First-principles data

With DFT-r2SCAN, we obtain for a phosphorus dopant on an aluminum site (P_Al) in alpha-Al2O3 (R-3c, #167) (charge -4, C1 symmetry, atom: the defect's P, with 2 O and 2 Al as neighbours) an Einstein frequency along the stiffest axis (all other atoms fixed) of 481 cm⁻¹, an Einstein-oscillator wavenumber ν̃_E for one atom vibrating along its second-stiffest axis in an otherwise rigid lattice of 441 cm⁻¹ and a single-atom vibrational frequency in the softest direction with all other atoms frozen of 377 cm⁻¹.
With DFT-r2SCAN, we obtain for the barium–sulfur complex (Ba_Hf–S_O) in monoclinic HfO2 (P2_1/c, #14) (charge +4, at a 3-fold site of O, C1 symmetry, atom: the defect's S, with 3 O, 3 Hf and 1 Ba as neighbours) an Einstein frequency along the stiffest axis (all other atoms fixed) of 659 cm⁻¹, an Einstein-oscillator wavenumber ν̃_E for one atom vibrating along its second-stiffest axis in an otherwise rigid lattice of 616 cm⁻¹ and a single-atom vibrational frequency in the softest direction with all other atoms frozen of 560 cm⁻¹.
With RPBE at r²SCAN's lattice, we obtain for the fluorine–germanium complex (F_C–Ge_Si) in 4H-SiC (P6_3mc, #186) (4H polytype, charge -1, C1 symmetry, atom: the defect's F, with 1 Si as neighbours) an Einstein frequency along the stiffest axis (all other atoms fixed) of 539 cm⁻¹.
Calculations on Be on Al's site next to Be on Al's site in wurtzite AlN (P63mc) (charge -1, Cs symmetry, atom: the defect's Be with the longer distance to its nearest N, with 4 N as neighbours) with DFT-r2SCAN yield an Einstein frequency along the stiffest axis (all other atoms fixed) of 586 cm⁻¹, an Einstein-oscillator wavenumber ν̃_E for one atom vibrating along its second-stiffest axis in an otherwise rigid lattice of 543 cm⁻¹ and a single-atom vibrational frequency in the softest direction with all other atoms frozen of 479 cm⁻¹.
Calculations on Si on La's site in hexagonal La2O3 (P-3m1) (charge -1, Cs symmetry, atom: the defect's Si, with 3 O as neighbours) with DFT-r2SCAN (remark: the structure may be metastable in r2SCAN) yield an Einstein frequency along the stiffest axis (all other atoms fixed) of 478 cm⁻¹, an Einstein-oscillator wavenumber ν̃_E for one atom vibrating along its second-stiffest axis in an otherwise rigid lattice of 461 cm⁻¹ and a single-atom vibrational frequency in the softest direction with all other atoms frozen of 359 cm⁻¹.
With DFT-r2SCAN, we obtain for the carbon–magnesium complex (C_B–Mg_B) in h-BN (at the measured lattice, charge 0, C1 symmetry, atom: the defect's C, with 3 N as neighbours) an Einstein frequency along the stiffest axis (all other atoms fixed) of 1290 cm⁻¹, an Einstein-oscillator wavenumber ν̃_E for one atom vibrating along its second-stiffest axis in an otherwise rigid lattice of 1114 cm⁻¹ and a single-atom vibrational frequency in the softest direction with all other atoms frozen of 696 cm⁻¹.
With DFT-r2SCAN, we obtain for the oxygen–hydrogen complex (O_Se–H_i) in 2H-WSe2 (2H polytype, at the measured lattice, charge +1, C3v symmetry, atom: the defect's H, with 1 O as neighbours) an Einstein frequency along the stiffest axis (all other atoms fixed) of 3517 cm⁻¹, an Einstein-oscillator wavenumber ν̃_E for one atom vibrating along its second-stiffest axis in an otherwise rigid lattice of 762 cm⁻¹ and a single-atom vibrational frequency in the softest direction with all other atoms frozen of 760 cm⁻¹.
With DFT-r2SCAN, we obtain for N on O's site next to Si on Y's site in cubic Y2O3 (Ia-3) (charge -2, C1 symmetry, atom: the defect's Si, with 1 N, 2 O and 3 Y as neighbours) an Einstein frequency along the stiffest axis (all other atoms fixed) of 568 cm⁻¹, an Einstein-oscillator wavenumber ν̃_E for one atom vibrating along its second-stiffest axis in an otherwise rigid lattice of 482 cm⁻¹ and a single-atom vibrational frequency in the softest direction with all other atoms frozen of 440 cm⁻¹.
With DFT-r2SCAN, we obtain for Fe on Ga's site next to Li on Ga's site in wurtzite GaN (P63mc) (charge -2, Cs symmetry, atom: the defect's Li, with 4 N as neighbours) an Einstein frequency along the stiffest axis (all other atoms fixed) of 481 cm⁻¹, an Einstein-oscillator wavenumber ν̃_E for one atom vibrating along its second-stiffest axis in an otherwise rigid lattice of 465 cm⁻¹ and a single-atom vibrational frequency in the softest direction with all other atoms frozen of 449 cm⁻¹.
With DFT-r2SCAN, we obtain for Al on Si's site next to S on O's site in α-quartz SiO2 (P3221) (charge +3, C1 symmetry, atom: the defect's S, with 2 O as neighbours) (remark: the structure may be metastable in r2SCAN) an Einstein frequency along the stiffest axis (all other atoms fixed) of 570 cm⁻¹, an Einstein-oscillator wavenumber ν̃_E for one atom vibrating along its second-stiffest axis in an otherwise rigid lattice of 372 cm⁻¹ and a single-atom vibrational frequency in the softest direction with all other atoms frozen of 282 cm⁻¹.
With HSE06 at r²SCAN's lattice, we obtain for F on O's site in HfZrO4 (Pc) (polar orthorhombic phase, Hf and Zr in alternate (001) planes, charge 0, at a 3-fold site of O, C1 symmetry, atom: the defect's F, with 2 Zr, 1 Hf and 3 O as neighbours) an Einstein frequency along the stiffest axis (all other atoms fixed) of 412 cm⁻¹.
Calculations on a substitutional aluminum dopant (Al_Ge) in Ge-I (at the measured lattice, charge -1, Td symmetry, atom: the defect's Al, with 4 Ge as neighbours) with DFT-r2SCAN yield an Einstein frequency along the stiffest axis (all other atoms fixed) of 338 cm⁻¹, an Einstein-oscillator wavenumber ν̃_E for one atom vibrating along its second-stiffest axis in an otherwise rigid lattice of 337 cm⁻¹ and a single-atom vibrational frequency in the softest direction with all other atoms frozen of 336 cm⁻¹.